DFT results

one-shot HSE06 on r2SCAN+rVV10 orbitals and geometries predicts that a free-standing (112) slab of tetragonal (P42/nmc) HfO2 with 8 cation layers (orientation given for a 3.6 × 3.6 × 5.2 Å bulk cell, top and bottom each with 2 × (O exchanged for 2 F) per 36 Å²) (remark: not checked against measurements; it may have no barrier to the lower form; only metastable; the k-mesh can miss a band edge) has a bulk-referenced EA on the higher-vacuum-level side of the slab of 3.93 eV and an electron affinity from the bulk CBM at the surface with the lower vacuum level of 3.90 eV.
transition-state theory with Eckart tunneling on PW6B95-D3(BJ)//ωB97X-D3(BJ) gives the bimolecular oxidative-addition reaction between RhCl(CO)(g) and CH3CH2I(g) producing Rh(C2H5)ClI(CO)(g) (remark: the same calculation in ωB97M-V missed its lab check on rates; needs a change of spin, so may be far slower; overstated, as the saddle lies below the reactants; may be far slower at low pressure; backside and radical paths weren't searched) a log10(k_∞/cm³ molecule⁻¹ s⁻¹) at 100 °C on the singlet surface of -9.8, a log10(k_∞/cm³ molecule⁻¹ s⁻¹) at 200 °C on the singlet surface of -10.6, a log10(k_∞/cm³ molecule⁻¹ s⁻¹) at 300 °C on the singlet surface of -11.3 and a log10(k_∞/cm³ molecule⁻¹ s⁻¹) at 400 °C on the singlet surface of -11.8.
HSE06-D3(BJ)//r2SCAN+rVV10 gives the etch reaction HfF4(s) + 2 Hacnac(g) → HfF2(acnac)2(g) + 2 HF(g) (acnac = 4-iminopent-2-en-2-olate) of bulk solid HfF4 in C2/c (remark: only r2SCAN+rVV10 has a lab check's verdict) a net reaction energy per atom removed of 2.12 eV.
r2SCAN-D4//ωB97X-D3(BJ) gives the gas-phase dissociative ionization e⁻ + GeCl2(NMe2) → GeCl(NMe2)⁺ + Cl + 2 e⁻ (remark: not checked against measurements) a thermochemical reaction threshold ΔE(0 K) of 10.42 eV.
ωB97M-V//ωB97X-D3(BJ) predicts that gaseous HfCl3(NCO) (name: trichloro(isocyanato)hafnium) (remark: not checked against measurements) has a vertical IE of 11.50 eV, an adiabatic ionisation energy of 11.07 eV, a vertical electron affinity of 0.59 eV, an adiabatic electron affinity (AEA) of 1.19 eV and an anion VDE of 2.42 eV.
PBE0-D3(BJ) gives the gas-phase reaction HfEt4 + NH3 → HfEt3(NH2) + C2H6 (remark: not checked against measurements; the barrier from the reactants' complex may be much higher) an enthalpy of activation, ΔH‡, at T = 298 K for a single step, with separated reactants as the zero of enthalpy of 16.1 kJ mol⁻¹ and an entropy of activation at 298 K and 1 bar (elementary step, from separated reactants) of -171 J/(mol K).
transition-state theory on r2SCAN+rVV10 gives HfCl4 adsorbed on a full inhibitor layer of pivalic acid (bound by tBuCOOH + NH2* → C5H9O2* + NH3; 3.4 per nm²), less one molecule per cell, on amorphous Si3N4 with surface densities of 4.3 NH2 and 4.3 NH per nm² (lateral cell area: 1.16 nm²) (remark: not checked against measurements; one patch of a glass that a learned potential made; the slab has a lower form; with estimated vibrations) an Arrhenius E_a for molecular desorption at 250 °C of 1.39 eV, a log₁₀ of the Arrhenius prefactor for desorption of the intact molecule, in s⁻¹, at 250 °C of 18.8, a log10 k_des (k_des in s⁻¹) for desorption of the intact molecule at 150 °C of 2.2, a log10 k_des (k_des in s⁻¹) for desorption of the intact molecule at 250 °C of 5.4 and a log10 k_des (k_des in s⁻¹) for desorption of the intact molecule at 350 °C of 7.6.
scalar-relativistic CCSD(T) predicts that the lithium–iodine neutral-atom pair in isolation (lowest electronic state found, relative to the separated-atom limit) (remark: not checked against measurements) has an interaction energy ΔE_int at 1.5 Å of 4.170 eV, an interaction energy ΔE_int at 1.6 Å of 1.642 eV, an interaction energy ΔE_int at 1.8 Å of -1.478 eV and an interaction energy ΔE_int at 2 Å of -2.975 eV.
ωB97M-V//ωB97X-D3(BJ) gives Cl atom loss from gaseous IrFCl to form IrF (remark: not checked against measurements; includes a large, rough spin-orbit shift) a bond dissociation energy at 0 K of 4.06 eV.
transition-state theory on ωB97M-V//r2SCAN+rVV10 predicts that the reaction O-H* + O-BCl2* → (O)2BCl* + HCl (later ligand exchange; following O-H* + BCl3 → O-BCl2* + HCl; the grafted B is bonded to one O of the surface) on hydroxylated alpha-Al2O3 (0001) surface with 15.3 bridging OH groups per square nanometre (1.37 nm² slab cell) (remark: r2SCAN+rVV10 missed its lab check on barriers) has a decadic logarithm of the kinetic constant for passing over the barrier, k in s⁻¹, at 100 °C of 5.9, a decadic logarithm of the kinetic constant for passing over the barrier, k in s⁻¹, at 200 °C of 7.3, a decadic logarithm of the kinetic constant for passing over the barrier, k in s⁻¹, at 300 °C of 8.2 and a decadic logarithm of the kinetic constant for passing over the barrier, k in s⁻¹, at 400 °C of 8.8.
PBEsol ΔSCF on HSE06 geometries gives a Si atom (bonded to 4 Si at 2.34 to 2.35 Å; 2.7 Å from the defect's centre; 7.2 Å into the Si from the Si/SiO2 interface at the channel's lower face) at interstitial H (charge -1; 7.4 Å into the Si from the Si/SiO2 interface at the channel's lower face) in a stack of HfO2/SiO2 on a (001)-oriented silicon substrate (remark: atoms' shifts narrowly missed their lab check; one small model of the interface; the frozen core made Si's shifts 12% too large in test molecules) a Si 2p core-level binding-energy shift ΔE_B from the average peak position inside the pristine silicon of -0.35 eV, an initial-state (IS) core-level shift ΔE_IS of Si 2p, with the mean binding energy inside the defect-free silicon taken as zero of -0.31 eV and a contribution of final-state effects to ΔE_B(Si 2p), measured from the mean E_B inside the Si without the defect of -0.04 eV.
optB88-vdW//rev-vdW-DF2 predicts that CH3CH2CH3 on Al-terminated θ-CuAl2(001) (remark: the same calculation in rev-vdW-DF2 missed its lab check) has an adsorbate binding energy (negative = attractive) of -0.35 eV and a formation energy (reference species: CH4(g), H2(g)) of 0.99 eV.
transition-state theory on optB88-vdW//r2SCAN+rVV10 predicts that (cyclopentadienyl)tris(dimethylamido)hafnium adsorbed on a full inhibitor layer of benzotriazole (bound by benzotriazole + OH* → C6H4N3* + H2O; 2.1 per nm²) on a-SiO2 with an OH site density of 4.1 sites/nm² (surface cell area 1.45 nm², p = 10 Pa) (remark: not checked against measurements; one patch of a glass that a learned potential made; the slab has a lower form; with estimated vibrations) has a log10(equilibrium coverage) of the molecularly adsorbed species at 250 °C, as a fraction of sites and with reactions neglected of -3.0.
HSE06 on r2SCAN geometries gives one excess Li atom in hydrogenated a-SiCN at 39 at.% H (Fermi level in the centre of the gap) (remark: not checked against measurements; the glass is a bond-switching model) a thermodynamically stable charge state of 1 e.
r2SCAN+rVV10 predicts that the removal of one surface atom as CF4(g) on initially unpassivated, dimerized diamond (100) in the symmetric (2×1) structure, after adsorbing 15.8 fluorine atoms per nm² (lateral cell area of 1.01 nm²) (remark: not checked against measurements; an upper bound; r2SCAN+rVV10's magnetism here may be an artefact) has a removal energy of the most easily removed site found, with surface species providing any ligands of 7.12 eV.
ωB97M-V/SMD//B3LYP-D4 with no outer waters predicts that aqueous [ZrCl6]²⁻ (octahedral, singlet) has an intrinsic atomic orbital (IAO) charge of the Zr atom of 1.14 e and a mean IAO partial charge on the Cl ligands of -0.52 e.
r2SCAN+rVV10//rev-vdW-DF2 predicts that the reaction Ir(C2H4)2(Cp)* + H* → Ir(C2H4)2* + CpH* on Al/Ir-terminated IrAl(110) (remark: the same calculation in rev-vdW-DF2 missed its lab check; DFT didn't follow the whole path) has a barrier height from the separately adsorbed reactants of 0.98 eV.
r2SCAN-D4//ωB97X-D3(BJ) predicts that the gas-phase dissociative ionization e⁻ + ReO2(NMe2) → ReO2⁺ + NMe2 + 2 e⁻ (remark: not checked against measurements; a ground state's spin is unsure) has a thermochemical reaction threshold ΔE(0 K) of 13.52 eV.
scalar-relativistic LDA predicts that an isolated pair of neutral Y and Te atoms (lowest electronic state found, head-on collision, by centre-of-mass energy) (remark: not checked against measurements) has a minimum approach distance at an energy of 1 eV of 1.988 Å, a minimum approach distance at an energy of 3 eV of 1.925 Å, a minimum approach distance at an energy of 10 eV of 1.775 Å, a minimum approach distance at an energy of 30 eV of 1.545 Å, a minimum approach distance at an energy of 100 eV of 1.233 Å and a minimum approach distance at an energy of 300 eV of 0.953 Å.
r2SCAN+rVV10//rev-vdW-DF2 gives HCOOH adsorbed on Mo(321) (remark: the same calculation in rev-vdW-DF2 missed its lab check on binding energies) a harmonic Gibbs free energy of adsorption at 10 Pa and 200 °C of -0.77 eV, a harmonic Gibbs free energy of adsorption at 10 Pa and 300 °C of -0.51 eV and a harmonic Gibbs free energy of adsorption at 10 Pa and 400 °C of -0.25 eV.
HSE06 on r2SCAN geometries predicts that a hydroxyl's H at interstitial H (charge +1) in amorphous In-Zn-O with In:Zn = 1:3 (remark: such values missed their lab check, which had only other elements; a learned potential made the glass; some sites include a lasting rearrangement of the glass) has a ²H C_Q magnitude (mean of 15 sites) of 0.220 MHz, a ²H C_Q magnitude (min. of 15 sites) of 0.136 MHz, a largest absolute ²H quadrupole coupling constant C_Q among 15 sites of 0.298 MHz, a 1σ spread in the magnitude of C_Q(²H) across 15 sites of 0.051 MHz, an avg. absolute ²H QCC (C_Q, 3 sites, attached O bonded to 1 In + 2 Zn) of 0.255 MHz and a size of the quadrupole coupling C_Q of ²H (mean over the 9 sites where its O is bonded to 3 Zn) of 0.215 MHz.
r2SCAN predicts that YRh2B2C in I4/mmm has a lattice parameter a of 3.766 Å and a unit cell dimension c of 10.357 Å.
scalar-relativistic Hartree-Fock predicts that the chromium–rhodium neutral-atom pair in isolation (lowest electronic state found, relative to the separated-atom limit) (remark: not checked against measurements) has an interaction energy ΔE_int at 1.2 Å of 42.82 eV, an interaction energy ΔE_int at 1.3 Å of 27.45 eV, an interaction energy ΔE_int at 1.4 Å of 18.36 eV, an interaction energy ΔE_int at 1.5 Å of 12.69 eV, an interaction energy ΔE_int at 1.6 Å of 8.973 eV and an interaction energy ΔE_int at 1.8 Å of 4.795 eV.
PBEsol gives amorphous Rh35Si65 (a-Rh35Si65) (melt-and-quench method) (remark: a learned potential made the glass) a d_min(Rh–Rh) of 2.69 Å, a minimum Rh–Si pair distance r_min of 2.25 Å and a d_min(Si–Si) of 2.29 Å.
r2SCAN+rVV10 gives polar orthorhombic (Pca21) HfO2 with Mg on 3.12% of the cation sites and compensating vacancies on 1.56% of the O sites ((111) film at +3% biaxial strain, one quasi-random Hf31MgO63 cell, uniform polarization reversal with oxygen crossing the cation planes, through Pbcm) a mean displacement of the anion sublattice relative to the cation sublattice of 0.795 Å and a path-averaged effective charge of an anion of -2.02 e.
TASK gives an O vacancy in the interfacial region of orthorhombic Hf0.5Zr0.5O2(100) on amorphous SiO2 (site 3.0 Å inside orthorhombic Hf0.5Zr0.5O2, counted from interface 1, coordinated to 2 Hf and 2 Zr) (remark: one site in one model; shallow levels aren't counted; a nearby site is lower; a lower state of another sort isn't counted) a most stable charge state for E_F at the valence band maximum of orthorhombic Hf0.5Zr0.5O2 of 2 e and an equilibrium defect charge state for E_F at the orthorhombic Hf0.5Zr0.5O2 CBM of -2 e.
optB88-vdW//rev-vdW-DF2 gives N-covered NiAl(100) surface with Al termination (atomic N adlayer) (simulation cell of 1.0 nm² in the surface plane) (remark: not checked against measurements; the surface itself rearranges) a mean formation energy per adsorbate at 12.1 per nm², against N2(g) of -1.63 eV and a mean formation energy per adsorbate at 13.1 per nm², against N2(g) of -1.49 eV.
HSE06-D3(BJ)//r2SCAN+rVV10 gives the etch step (*Si)2SiF2 + HF(g) + H2O(g) → (*Si)SiF3 + *SiH + H2O(g) (HF breaking the Si-Si back bond, with H2O as the proton's relay; once the site has reacted with 1 HF) on Si0.5Ge0.5(100)-(2×1), with one H on each dimer atom (at the Si that starts bonded to F at 1.60, F at 1.61, Si at 2.34 and Si at 2.35 Å, whose 2.35 Å bond breaks, 1.22 nm² cell) (remark: r2SCAN+rVV10 missed its lab check on barriers; one random arrangement of the alloy) an energy barrier from the adsorbed reactants to the transition state of 1.38 eV, a transition-state energy relative to the separated reactants of 0.61 eV and a reverse activation barrier with respect to the adsorbed final state of 1.80 eV.
PBEsol gives a Pt vacancy in a stack of monoclinic HfO2(010) between Pt(111) electrodes (interface 1, first electrode layer from the oxide, 1 oxygen and 9 platinum neighbours, N = 9.4×10¹³ cm⁻²) (remark: one site in one model; only its sign was checked against measurements) an electron injection barrier shift (positive = EWF increase) of 0.06 eV.
PBEsol (partly with r2SCAN force constants) + T-matrix and Boltzmann transport predicts that interstitial fluorine in zinc blende indium phosphide (-1 charge state, 1 × 10²⁰ defects per cm³, excluding phonon scattering by free carriers) (remark: the same calculation in r2SCAN missed its lab check on dopants that give free carriers; the defect's scattering is probably a little low) has a ⟨τ_ph-def⁻¹⟩ at 0.5 THz (IFC perturbation only) of 0.044 ns⁻¹, a ⟨τ_ph-def⁻¹⟩ at 1 THz (IFC perturbation only) of 1.1 ns⁻¹, a ⟨τ_ph-def⁻¹⟩ at 1.5 THz (IFC perturbation only) of 14 ns⁻¹, a ⟨τ_ph-def⁻¹⟩ at 2 THz (IFC perturbation only) of 27 ns⁻¹ and a ⟨τ_ph-def⁻¹⟩ at 3 THz (IFC perturbation only) of 22 ns⁻¹.
harmonic transition-state theory on rev-vdW-DF2 predicts that CH2C(O)CHO* dissociation to CH2C(O)CO* + H* at the (111) surface of copper (remark: this method missed its lab check on barriers) has a log10(k_1/s⁻¹), forward step, T = 200 °C of 5.0, a log10(k_1/s⁻¹), forward step, T = 300 °C of 6.4, a log10(k_1/s⁻¹), forward step, T = 400 °C of 7.4 and a base-10 logarithm of the per-site reverse rate constant in s⁻¹ at 300 °C and unit coverages of 9.7.
RPBE on rescaled r2SCAN geometries gives a freestanding 0.45-nm-thick (110)-oriented thin film of WSi2 (tungsten disilicide) in I4/mmm (2 ML, T = 300 K, I ∥ [1-1-1]) (remark: not checked against measurements) a ballistic conductance divided by width (G_b/W) of 5.56 G₀/nm, a G_ballistic/A of 0.939 ×10¹⁵ S/m², a ballistic conductance per unit area normalised by its bulk value of 5.89 and a conductivity relative to bulk at the same constant relaxation time of 3.34.